First-principles data

* aluminum substituted for titanium at the (113) twin boundary in C54-structured TiSi2, Ti-site substitution at a distance of 3.5 Å from the boundary plane, 0.72 nm² per solute atom, lattice parameters ordered a < b < c: DFT (r2SCAN) (remark: not checked against measurements) segregation energy relative to a substitutional site in bulk TiSi2 (negative = favorable segregation) -0.26 eV